Calculated properties

We ran LDA on an atomically thin sheet of trigonal ordered PtSe₀.₂₅S₁.₇₅ (P3m1, #156) (3L) (remark: doubtful) and found that its IP is 5.70 eV.